DFT results

Formula & Symmetry & System & Functional & Remark & m_loc(Ru), q = -2, PAW-sphere projection [μ_B] \\
\hline
rutile MgF2 & P42/mnm & interstitial Ru & r2SCAN & the spin is unsure; a lower state may be missing & 1.83 \\